Calculated properties

We ran WC on GaO6Sc3 (R3) (remark: doubtful: it includes the strain energy of another functional's geometry) and found that its enthalpy of formation is -3.17 eV per atom. We ran DFT (LDA) on Fe5MnSe6 (P-3m1) (-1.2% biaxial strain in the (0001) plane) and found that its mean atomic volume is 13.4 A^3/atom. We ran PET-OMat-S (machine-learned potential) on Y2SbBi (R-3m) and found that its enthalpy of formation is -1.02 eV per atom. When CoOsSb4 (P2/m) (+2% biaxial strain in the (001) plane) is calculated with DFT (r2SCAN) (remark: doubtful), the electronic density of states near the Fermi level (within about 0.2 eV) is 0.165 states/eV per atom. When Cu2InGaO4 (P2/m) is calculated with MACE-MPA-0 (machine-learned potential), the bulk elastic modulus is 129 GPa. We ran DFT (PBE) on CdS (P63mc) (on the lattice of CdSe) and found that its modulus of rigidity (Hill average) is 17.98 GPa, its VRH-averaged elastic modulus E is 44.18 GPa, its elastic stiffness coefficient c11 is 52.90 GPa, its elastic stiffness coefficient c12 is 16.91 GPa and its elastic stiffness coefficient c13 is 12.24 GPa. Measurements on unstrained CdS (P63mc) find a shear modulus of 15 GPa and a Young's modulus of 42 GPa. Measurements on unstrained CdS (hexagonal, P63mc) find a C11 of 84.31 GPa (single crystal, 298 K), a C12 of 58.1 GPa (single crystal) and a C13 of 47.9 GPa (single crystal, 293 K, ultrasonic). We ran PBE+D3(BJ)-ATM on O3Y2 (P-3m1) (on the lattice of La2O3) and found that its calculated bandgap is 3.48 eV. In the lab, unstrained O3Y2 (Ia-3) shows a band gap of 5.6 eV (approximate). We ran DFT (PBE) on LuVN2F2 (P-4m2) (remark: doubtful) and found that its electron effective mass m* is 1.43 m_0. We ran DFT (LDA) on S4Se2V3 (P-3m1) (+0.5% uniaxial strain along [11-20]) (remark: doubtful) and found that its electronic density of states near the Fermi level (within about 0.2 eV) is 0.765 states/eV per atom. We ran DFT (PBEsol) on ordered In0.5GaAl0.5Se3 (Cm) and found that its density is 5.433 g/cm^3, its avg. NN distance r_NN is 2.501 Å, its unit cell dimension a is 16.00 Å, its b-axis lattice constant is 3.885 Å, its c lattice constant is 7.589 Å and its conventional-cell β is 102.0 degrees. We ran PET-OMat-S (machine-learned potential) on Ba3Hf2O9Zr (P4/mmm) (+0.5% biaxial strain in the (001) plane) and found that its mean atomic volume is 15.1 A^3/atom. We ran GFN1-xTB (tight binding) on InGaN2 (P-4m2) (-2% biaxial strain in the (001) plane) and found that its E_strain is 4.305 meV/atom and its avg. in-plane stress (+ = tension) is -2.349 GPa. When NiSiV (F-43m) is calculated with PBE+SOC, the electronic density of states near the Fermi level (within about 0.2 eV) is 1.340 states/eV per atom, the mean carrier speed at the Fermi energy is 1.334 10⁵ m/s and the maximum local spin moment is 0.738 μB. When ordered Cd0.5Zn0.5O (P-4m2) is calculated with HSEsol, the calculated direct gap E_g,dir is 1.309 eV. We ran AM05 on Al3Pt (R-3m) and found that its electronic density of states near the Fermi level (within about 0.2 eV) is 0.324 states/eV per atom and its mean carrier speed at the Fermi energy is 6.253 10⁵ m/s. When cubic spinel In2O4Zn (+2% uniaxial strain along [110]) is calculated with PET-OMAD-S (machine-learned potential), the mean atomic volume is 12.8 A^3/atom. We ran PET-OMat-S (machine-learned potential) on ordered Sn0.75Ge0.25Te (R3m) (+2.4% biaxial strain in the (10-10) plane) and found that its mean atomic volume is 33.3 A^3/atom. When Bi2Te3 (R-3m) is calculated with PET-OMat-S+D3(BJ) (machine-learned potential), the enthalpy of formation is -0.22 eV per atom. As measured, it has a formation enthalpy of -78.7 kJ/mol, or -0.163 eV/atom (hexagonal, 298 K). We ran DFT (PBE) on δ-NTi and found that its electronic density of states near the Fermi level (within about 0.2 eV) is 0.405 states/eV per atom and its mean carrier speed at the Fermi energy is 7.291 10⁵ m/s. When Ti3Pt (Pm-3n) is calculated with rev-vdW-DF2, the electronic density of states near the Fermi level (within about 0.2 eV) is 1.229 states/eV per atom. We ran DFT (LDA) on NbSi6Ta2 (C222) (-1.5% biaxial strain in the (001) plane) and found that its density of states at the Fermi energy is 0.379 states/eV per atom. When an ultrathin sheet of O6ReW (+2.4% biaxial strain in its plane) is calculated with DFT (PBE), the avg. NN distance r_NN is 1.826 Å, the vertical distance between the top and bottom atoms is 6.238 Å, the shortest W–X distance (X in the first shell) is 1.691 Å and the first-shell W bond distance (max.) is 2.002 Å. When a sheet of GeAsSe (+1% uniaxial strain in its plane, at right angles to a shortest lattice vector) is calculated with HSE06@PBE, the calculated direct gap E_g,dir is 2.528 eV. When HgMg2O3 (P-3m1) is calculated with DFT (PBEsol), the enthalpy of formation is -1.89 eV per atom. When ordered Mg0.5Cd0.5Te (P3m1) (+3% uniaxial strain along [11-20], other dimensions held) is calculated with PBE0@PBE, the calculated bandgap is 2.76 eV. We ran DFT (PBE) on CoPW (Pnma) (at 12 GPa) and found that its mean atomic volume is 11.8 A^3/atom. We ran DFT (LDA) on Sb2Zn3 (P42/nmc) and found that its mean atomic volume is 23.5 A^3/atom. We ran DFT (r2SCAN) on MoO6Te (P21/m) (remark: doubtful: it includes the strain energy of another functional's geometry) and found that its enthalpy of formation is -1.26 eV per atom. We ran DFT (PBEsol) on GdPd (Cmcm) (-1% uniaxial strain along [010]) and found that its magnetic moment is 3.59 μB per atom. When Ni2Pt (C2/m) is calculated with DFT (PBE), the magnetic moment is 0.58 μB per atom. When Fe4SrZr (F-43m) (at 4 GPa) is calculated with DFT (PBE), the unit cell dimension a is 7.213 Å, the density is 7.120 g/cm^3, the avg. NN distance r_NN is 2.689 Å, the shortest Sr–X distance (X in the first shell) is 2.991 Å and the first-shell Sr bond distance (max.) is 3.123 Å. When InNaY2Zn8 (Pmm2) is calculated with CHGNet 0.3.0 (machine-learned potential), the mean atomic volume is 19.5 A^3/atom.